Computed values

the gas-phase dissociation SnMe3(NHtBu)⁺ → SnMe3 + NHtBu⁺ (rearranged)
functional: ωB97M-V//ωB97X-D3(BJ)
remark: not checked against measurements
reaction energy for dissociation at 0 K: 0.66 eV

AlF/W(110) adsorption system
functional: RPBE//rev-vdW-DF2
remark: the same calculation in rev-vdW-DF2 missed its lab check
E_ads (negative if bound): -2.41 eV
formation energy w.r.t. Al(s) + HF(g) + H2(g): -2.36 eV

Zr_N substitutional defect in freestanding single-layer β-ZrNCl
functional: r2SCAN+rVV10 with spin–orbit coupling
remark: depends on the cell's size; the same atoms are lower as another defect; such values missed their lab check
(0/−) CTL above the VBM: 2.96 eV
(0/−) CTL below the CBM: -0.77 eV
vacuum-aligned ε(0/-1): -3.98 eV

wurtzite ZnO with Mg on 25% of the cation sites, with the dopants confined to every second basal plane, stress-free, Zn36Mg12O48 cell
functional: DFT-HSE06
remark: this method missed its lab check
calculated band-gap energy (counting any defect levels): 3.0 eV

the reaction Ti(CH3CH(CH2)CH3)CpCl2* + H* → TiCpCl2* + CH3CH(CH3)CH3* on Al-terminated γ-TiAl(110)
functional: rev-vdW-DF2
remark: the barrier may be far too high, as the path may not begin at the reactant's lowest pose
transition-state Ti–C bond length for the bond being broken: 2.39 angstrom
forming C-H bond distance at the TS: 1.67 angstrom
transition-state imaginary-mode wavenumber with immobile slab atoms, sign dropped: 695 cm⁻¹
q_Bader(ads) at the TS: -1.29 e
E_ZPE(TS) − E_ZPE(IS): 0.05 eV

gas-phase reaction In(tBu)3 → In(tBu)2 + tBu
functional: a collision-limit estimate on PBE0-D3(BJ)
remark: not checked against measurements
log10 of the upper limit to the high-pressure-limit rate constant (s⁻¹) at 200 °C: 0.5
log10 of the upper limit to the high-pressure-limit rate constant (s⁻¹) at 300 °C: 4.1
log10 of the upper limit to the high-pressure-limit rate constant (s⁻¹) at 400 °C: 6.6

S-for-N substitution at the (11-20) 180° domain wall of wurtzite-structure AlN, the armchair inversion boundary, charge +1, one defect per 107 Å² of wall, wall moving held flat
functional: HSE06 on r2SCAN+rVV10 geometries
remark: not checked against measurements; uncorrected for its images' field, which can attract the wall
activation energy of the single wall step that crosses the defect, taken in the easier direction: 2.000 eV
Eb (wall step through the defect, harder direction): 2.000 eV
Ea for domain-wall motion past the defect (overall, easy direction): 2.313 eV
overall activation energy for the domain wall to cross the defect, harder direction: 2.313 eV

La-substituted m-phase ZrO2 (P21/c) with a La cation fraction of 12.5% and a compensating O-vacancy fraction of 3.12%, clamped to the polar phase's (001) plane at +2% biaxial strain, in its own lowest orientation, one quasi-random Zr28La4O62 cell
functional: r2SCAN+rVV10
remark: not checked against measurements
calculated band-gap energy (counting any defect levels): 4.0 eV

pristine Ru(0001), (cyclopentadienyl)tris(dimethylamido)hafnium adsorbed on a full inhibitor layer of 3-hexyne (bound by hexyne → C6H9* + ½ H2; 3.2 per nm²), 1.57 nm² cell, gas at 10 Pa
functional: transition-state theory on rev-vdW-DF2//r2SCAN+rVV10
remark: not checked against measurements; with estimated vibrations
log₁₀ of the equilibrium fractional surface coverage of the undissociated molecule at 250 °C, reactions excluded: -9.1

interstitial O in non-crystalline In-Zn oxide of metal ratio In:Zn = 1:5, at a site where it rests at charge 0 as a peroxide ion, with O bonded to Zn at 1.99 Å, In at 2.21 Å, and O bonded to Zn at 2.03 Å, In at 2.20 Å, In at 2.47 Å, Fermi level at the conduction band minimum, against ½O2
functional: HSE06 (relaxed in HSE06)
remark: a learned potential made the glass; not checked against measurements, and a related check on crystals missed; one site in one model; includes a lasting rearrangement of the glass
formation energy in charge state -1: 0.36 eV

gaseous CH2=C=O, name: ketene
functional: binary-encounter-Bethe (BEB) theory on Hartree-Fock orbitals with an ωB97M-V threshold
remark: not checked against measurements
electron-impact TICS at 10 eV: 0.0319 Å²
electron-impact TICS at 12 eV: 0.295 Å²
electron-impact TICS at 15 eV: 0.657 Å²
electron-impact TICS at 20 eV: 1.45 Å²
electron-impact TICS at 30 eV: 3.09 Å²
electron-impact TICS at 50 eV: 4.66 Å²

gaseous InF3(SMe2), name: (dimethyl sulfide)trifluoroindium
functional: ωB97M-V without VV10//ωB97X-D3(BJ)
permanent electric dipole moment: 6.48 D